First-principles data

Crystal & Symmetry & System & Theory & Remark & A(⁹¹Zr) principal value (smallest in magnitude) [MHz] & Intermediate-magnitude principal value of the ⁹¹Zr hyperfine tensor [MHz] & ⁹¹Zr principal hyperfine coupling constant of largest magnitude [MHz] \\
\hline
monoclinic ZrO2 & P21/c & Tc on Zr's site, charge -3, spin 1, about C1 symmetry, nucleus: Zr with 7 O at 2.05 to 2.29 Å, 3.19 Å from the atom with the most spin & DFT-HSE06 & hardly checked against measurements for such a metal; this charge is never the stable one; the ground state is unsure; the isotropic part is numerically unsure by about 3 MHz; the isotropic part lacks core polarization & -5.26 & -5.97 & -6.64 \\